Q: What does r2SCAN-D4//ωB97X-D3(BJ) give for the gas-phase dissociative electron attachment e⁻ + CHF2O → COF2⁻ + H (parent molecule: difluoromethoxy radical) (remark: not checked against measurements)?
A: The thermodynamic energy threshold E<sub>thr</sub> at 0 K is 0.09 eV.

Task: estimate the B2GP-PLYP-D3(BJ)//ωB97X-D3(BJ) result for the gas-phase dissociative electron attachment e⁻ + Zr(OMe)3(SMe) → Zr(OMe)2(SMe) + OCH3⁻ (remark: not checked against measurements).
Answer: thermodynamic energy threshold E<sub>thr</sub> at 0 K 3.51 eV

Task: estimate the PBE0-D3(BJ)//ωB97X-D3(BJ) result for the gas-phase electron-impact dissociative ionization BF(NH<sub>2</sub>) + e⁻ → NH<sub>2</sub>⁺ + BF + 2e⁻ (remark: not checked against measurements).
Answer: thermodynamic energy threshold E<sub>thr</sub> at 0 K 14.72 eV

Task: estimate the CCSD(T)//ωB97X-D3(BJ) result for the gas-phase dissociative electron attachment e⁻ + MoO2FCl → MoOFCl⁻ + O (remark: not checked against measurements; some of this molecule's thresholds have a large triples correction).
Answer: thermodynamic energy threshold E<sub>thr</sub> at 0 K 4.34 eV

Task: estimate the ωB97M-V//ωB97X-D3(BJ) result for the electron-impact fragmentation of SnF<sub>3</sub>(OH) gas into the positive ion SnF<sub>3</sub>⁺ and the negative ion OH⁻ (remark: not checked against measurements).
Answer: thermodynamic energy threshold E<sub>thr</sub> at 0 K 12.04 eV

Q: What does r2SCAN-D4//ωB97X-D3(BJ) give for the dipolar dissociation (DD) channel e⁻ + AlF<sub>3</sub>(CO) → F⁻ + [AlF<sub>2</sub>(CO)]⁺ + e⁻ (gas phase) (remark: not checked against measurements)?
A: The thermodynamic energy threshold E<sub>thr</sub> at 0 K is 10.95 eV.

Task: estimate the ωB97M-V//ωB97X-D3(BJ) result for the gas-phase reaction e + NbCl<sub>5</sub>(PH<sub>3</sub>) → NbCl<sub>4</sub>(PH<sub>3</sub>) + Cl⁺ + 2e (remark: not checked against measurements).
Answer: thermodynamic energy threshold E<sub>thr</sub> at 0 K 15.74 eV

Task: estimate the PBE0-D3(BJ)//ωB97X-D3(BJ) result for the gas-phase dissociative electron attachment e⁻ + SiPh → Si + Ph⁻ (remark: not checked against measurements).
Answer: thermodynamic energy threshold E<sub>thr</sub> at 0 K 2.61 eV

Q: What does PBE0-D3(BJ)//ωB97X-D3(BJ) give for the gas-phase dissociative ionization e⁻ + AlF3(NHMe2) → AlF2(NHMe2) + F⁺ + 2 e⁻ (remark: not checked against measurements)?
A: The thermodynamic energy threshold E<sub>thr</sub> at 0 K is 24.33 eV.

Q: What does PBE0-D3(BJ)//ωB97X-D3(BJ) give for the gas-phase dissociative ionization e⁻ + In(allyl)Me → InMe + allyl⁺ + 2 e⁻ (remark: not checked against measurements)?
A: The thermodynamic energy threshold E<sub>thr</sub> at 0 K is 8.73 eV.

Q: What does B2GP-PLYP-D3(BJ)//ωB97X-D3(BJ) give for the EI fragmentation of gaseous Pt(OAc) to Pt⁺ (Pt(OAc) + e⁻ → Pt⁺ + OAc + 2e⁻) (remark: not checked against measurements; includes a large, rough spin-orbit shift)?
A: The thermodynamic energy threshold E<sub>thr</sub> at 0 K is 11.84 eV.

Q: What does B2GP-PLYP-D3(BJ)//ωB97X-D3(BJ) give for the gas-phase dissociative electron attachment e⁻ + Ru(chd)(CO) → Ru(CO)⁻ + chd (chd: 1,3-cyclohexadiene) (remark: not checked against measurements; spin-contaminated)?
A: The thermodynamic energy threshold E<sub>thr</sub> at 0 K is 1.90 eV.